Boltzmann equation in the hybrid HSE06 predicts that tetragonal Zn2SbI [I-42d] (temperature: 300) has a mean width of the phonons, as a share of their frequency, at 300 K by the Boltzmann equation in HSE06 of 16.23 %. HSEsol predicts that orthorhombic SiC (silicon carbide) [Pbam] has a calculated least direct gap of 3.70 eV, a density of 3.21 g/cm³ and an energy above competing phases of 60 meV/atom. Experiment gives SiC (3C, F-43m) a smallest direct gap of 6.0 eV (298 K). Experiment gives SiC (4-layer polytype, P63mc) a density of 3.21 g/cm³ (ceramic, sintered, mixed 4H/6H, powder with 0.6 wt% O). r2SCAN+D4 predicts that monoclinic Ge2SeS [P2_1/m] has a hole mass in the heaviest direction of 1.76 mₑ, a holes' distance to the next band at their edge of 1.01 eV, a holes' least distance to the next band, among the states near their edge of 0.63 eV and a distance from the holes' edge to the other spin's of 0.00 eV. r2SCAN predicts that orthorhombic CaIrGa4 [Pmma] has a density of 7.73 g/cm³, an energy above competing phases of 42 meV/atom, a cohesive energy of 3.98 eV/atom and a states at Fermi level of 0.21 per eV per atom. G0W0@r2SCAN predicts that monoclinic ScHf3S6 [C2/m] (start: r²SCAN) has a lifetime of electrons at 2 eV by G0W0 of 3.4 fs, an inelastic mean free path of electrons at 2 eV by G0W0 of 0.8 nm and an inelastic mean free path of electrons at 5 eV by G0W0 of 0.5 nm. r2SCAN predicts that the (11-1) surface of Zn2I3Br3 [C2] (remark: may be polar) has a surface energy of 0.21 J/m². r2SCAN gives PrCuAl [P-62m] a formation energy of -0.38 eV per atom. r2SCAN predicts that cubic HfNiGe [F-43m] has a calculated least direct gap of 1.54 eV. r2SCAN predicts that tetragonal Mg2GaAsN4 [I-4] has a volume of 11.8 Å³ per atom. r2SCAN gives triclinic Fe7TaO12 [P1] a formation energy of -1.87 eV per atom. r2SCAN predicts that monoclinic Co3RuB4 [Pm] has a formation energy of -0.24 eV per atom. r2SCAN predicts that body-centered cubic silver phosphate has a density of 6.38 g/cm³, an energy above competing phases of 12 meV/atom and a cohesive energy of 4.14 eV/atom. Experiment gives it a density of 6.37 g/cm³ (cubic, 298 K). r2SCAN gives triclinic Sr2Zr7O16 [P-1] a bulk modulus of 167 GPa. a fit to the RPA's screening (on r2SCAN's bands) predicts that rhombohedral PbGeTeSe [R3m] has an inverse range of the screening of 1.19 Å⁻¹. full matrix elements in PBEsol, on HSE06's bands gives orthorhombic SiSeS [Pmmn] (carriers: electrons) an electron mobility from full matrix elements of 210 cm²/(V s). r2SCAN+U predicts that tetragonal CsCuO [I4_1/acd] has a density of 4.84 g/cm³ and an energy above competing phases of 41 meV/atom.